First-principles data

BeY3PS4 (P-43m), -4.5% biaxial strain in the (001) plane | PBE0@PBE | calculated band-gap energy 2.77 eV
PbNb2O6 (R3, rhombohedral), (0001) biaxial strain, ε∥ = +1%, ε⊥ = 0 | DFT-r2SCAN | calculated band-gap energy 2.94 eV